Formula; Symmetry; Functional; Remark; Formation energy [eV per atom]
NbPBr; P6̄m2; rSCAN; doubtful: it includes the strain energy of another functional's geometry; -0.51
Ta₂N₂PF; Pc; SevenNet-0 (machine-learned potential); doubtful: it includes the strain energy of another functional's geometry; -1.22
In₂ZnCoLi₄; R3m; r2SCAN+rVV10; doubtful: it includes the strain energy of another functional's geometry; -0.11
Co₄Ni₄CN; P4/mmm; DFT-PBEsol; -; 0.17
Zn₂CoO₃; Cm; DFT-PBEsol; -; -1.17
MgGaAlO₄; R3m; DFT (r2SCAN); doubtful: it includes the strain energy of another functional's geometry; -2.66
In₃Se₂S; Cm; PET-OMat-S+D3(BJ) (machine-learned potential); -; -0.52
Ni4PbP10; R3m; DFT-PBE; -; -0.14